Computed values

HSE gives a tetragonal CuFe2InSe4(110) slab (I-42m, no. 121) (outermost layer Se, subsurface 2 Fe, from the bulk band edges) an IP of 6.04 eV.
r2SCAN+rVV10 with HSE06 band edges gives the point defect Co_Sn in hexagonal La3CuSnSe7 (P6_3, no. 173) (at the chemical potential limit most favorable to the defect) a defect formation energy of the +1 charge state for E_F at the valence band edge of 1.04 eV, a defect formation energy of the 0 charge state for E_F at the valence band edge of 1.25 eV, a defect formation energy of the -1 charge state for E_F at the valence band edge of 1.74 eV, a defect formation energy of the -2 charge state for E_F at the valence band edge of 2.66 eV and a defect formation energy of the -3 charge state for E_F at the valence band edge of 5.02 eV.
r²SCAN gives the (110) surface of NbBe2 (Fd-3m) (ending in Be over NbBe) a workfunction of 4.74 eV.
r2SCAN with HSE06 band edges gives the point defect Ba_Ag in monoclinic Ba2LaAg5S6 (C2/m, no. 12) (4i site at (0.36, 0, 0.04), under the growth conditions most favorable for the defect) a defect formation energy of the +1 charge state for E_F at the valence band edge of -0.09 eV and a defect formation energy of the 0 charge state for E_F at the valence band edge of 2.12 eV.
HSE predicts that an orthorhombic Ba2BiAlS5(130) slab (Cmc2_1, no. 36) (outermost layer S, subsurface 2 S and S, from the bulk band edges) has an IP of 6.09 eV.
r²SCAN predicts that the interchange of one Lu atom and one Ni atom in LuNi2 Laves phase (charge: 0) has a total energy change on exchanging the positions of two nearby atoms of 2.57 eV.
r²SCAN predicts that a monoclinic Zr2TiPd4As4(10-1) slab (Pm, no. 6) (outermost layer As, subsurface Pd) has a workfunction of 4.74 eV.
r²SCAN predicts that the O_C-N_C complex in cubic diamond (C) has a (0/+1) charge transition level above the VBM of 1.81 eV and a (-1/0) charge transition level above the VBM of 3.78 eV.
r²SCAN predicts that the (10-10) surface of YRu3Si2 (P6/mmm) (ending in Si over 2 Ru) has a workfunction of 4.94 eV.
r2SCAN+rVV10 with HSE06 band edges gives the point defect Va_H in triclinic C16H17N3O4 (P-1, no. 2) (Wyckoff 2i, x = 0.19, y = 0.44, z = 0.7, at equilibrium with the decomposition phases) (remark: further charges may be stable) a midgap formation energy of 1.88 eV.
r²SCAN predicts that a self-trapped hole (STH) in tetragonal AgCuHgGeS4 (I-4, no. 82) (remark: no self-trapped carrier was found) has a polaron stabilization energy of 0.00 eV.
HSE gives N on O's site next to a vacancy of Y in cubic Y2O3 (Ia-3) (remark: N_O–v_Y(-4) may not be converged; shallow levels aren't counted) a minimum stable defect charge q of -4 e.